[ωB97M-V//ωB97X-D3(BJ)] gaseous CrCp(CO)(NO), name: carbonyl(cyclopentadienyl)(nitrosyl)chromium (remark: spin-contaminated): energy change of the anion on relaxation from the neutral geometry = -0.25 eV
[ωB97M-V//ωB97X-D3(BJ)] gaseous YCl3(NCMe), name: (acetonitrile)trichloroyttrium: energy change on anion relaxation after vertical electron attachment (with structural rearrangement) = -1.21 eV